DFT results

LDA gives In3GaSe6 (R3) a D(E) averaged from about 0.2 eV below to about 0.2 eV above EF of 0.151 states/eV per atom. PBEsol predicts that Al₃Mn₄Si (P4/mmm) (+2.25% biaxial strain in the (001) plane, other dimensions held) has a frequency of the lowest Γ-point optical mode (negative values denote imaginary frequencies) of 117.4 cm⁻¹.